Q: What does HSE06 give for GaIn<sub>7</sub>P<sub>8</sub> (F-43m, No. 216)?
A: The complexity factor of the electrons in HSE06 is 0.9, the electron mass in HSE06, in the lightest direction is 0.11 mₑ, the electron mass in HSE06, in the heaviest direction is 0.11 mₑ, the least vertical distance from the electrons' band to the next, near its edge, in HSE06 is 0.65 eV, the assured complexity factor of the electrons in HSE06 is 0.9 and the assured density-of-states mass of the electrons in HSE06 is 0.10 mₑ.

Q: What does HSE06 give for Sn<sub>2</sub>Ba<sub>3</sub>S<sub>7</sub> (P2<sub>1</sub>/c, No. 14)?
A: The complexity factor of the electrons in HSE06 is 2, the electron mass in HSE06, in the lightest direction is 0.79 mₑ, the electron mass in HSE06, in the heaviest direction is 2.50 mₑ, the least vertical distance from the electrons' band to the next, near its edge, in HSE06 is 0.00 eV, the assured complexity factor of the electrons in HSE06 is 1 and the assured density-of-states mass of the electrons in HSE06 is 0.53 mₑ.

Task: estimate the HSE06 result for Cd<sub>4</sub>Te<sub>3</sub>Se (Pmm2, No. 25).
Answer: complexity factor of the electrons in HSE06 0.9, electron mass in HSE06, in the lightest direction 0.11 mₑ, electron mass in HSE06, in the heaviest direction 0.11 mₑ, least vertical distance from the electrons' band to the next, near its edge, in HSE06 1.82 eV, assured complexity factor of the electrons in HSE06 0.9 and assured density-of-states mass of the electrons in HSE06 0.10 mₑ

Q: What does HSE06 give for Zn4Se3S (R3m)?
A: The complexity factor of the electrons in HSE06 is 1, the electron mass in HSE06, in the lightest direction is 0.16 mₑ, the electron mass in HSE06, in the heaviest direction is 0.16 mₑ, the least vertical distance from the electrons' band to the next, near its edge, in HSE06 is 1.09 eV, the assured complexity factor of the electrons in HSE06 is 1 and the assured density-of-states mass of the electrons in HSE06 is 0.16 mₑ.

Task: estimate the HSE06 result for AlInN<sub>2</sub> (Pna2<sub>1</sub>, No. 33).
Answer: complexity factor of the electrons in HSE06 1, electron mass in HSE06, in the lightest direction 0.23 mₑ, electron mass in HSE06, in the heaviest direction 0.26 mₑ, least vertical distance from the electrons' band to the next, near its edge, in HSE06 2.62 eV, assured complexity factor of the electrons in HSE06 1 and assured density-of-states mass of the electrons in HSE06 0.23 mₑ

Q: What does HSE06 give for Ga<sub>2</sub>SrO<sub>4</sub> (P2<sub>1</sub>/c, No. 14)?
A: The complexity factor of the electrons in HSE06 is 1, the electron mass in HSE06, in the lightest direction is 0.37 mₑ, the electron mass in HSE06, in the heaviest direction is 0.41 mₑ, the least vertical distance from the electrons' band to the next, near its edge, in HSE06 is 1.7 eV, the assured complexity factor of the electrons in HSE06 is 1 and the assured density-of-states mass of the electrons in HSE06 is 0.38 mₑ.

Task: estimate the HSE06 result for SnGe<sub>7</sub>Te<sub>8</sub> (R3m, No. 160).
Answer: complexity factor of the electrons in HSE06 1.7, electron mass in HSE06, in the lightest direction 0.12 mₑ, electron mass in HSE06, in the heaviest direction 0.42 mₑ, least vertical distance from the electrons' band to the next, near its edge, in HSE06 0.02 eV, assured complexity factor of the electrons in HSE06 1.7 and assured density-of-states mass of the electrons in HSE06 0.32 mₑ

Task: estimate the HSE06 result for BeZn<sub>3</sub>Se<sub>4</sub> (P-43m, No. 215).
Answer: complexity factor of the electrons in HSE06 1, electron mass in HSE06, in the lightest direction 0.17 mₑ, electron mass in HSE06, in the heaviest direction 0.17 mₑ, least vertical distance from the electrons' band to the next, near its edge, in HSE06 0.73 eV, assured complexity factor of the electrons in HSE06 1 and assured density-of-states mass of the electrons in HSE06 0.16 mₑ

Q: What does HSE06 give for Be2Sn2SbP3 (C2)?
A: The complexity factor of the electrons in HSE06 is 2.4, the electron mass in HSE06, in the lightest direction is 0.27 mₑ, the electron mass in HSE06, in the heaviest direction is 2.83 mₑ, the least vertical distance from the electrons' band to the next, near its edge, in HSE06 is 0.12 eV, the assured complexity factor of the electrons in HSE06 is 2.4 and the assured density-of-states mass of the electrons in HSE06 is 0.74 mₑ.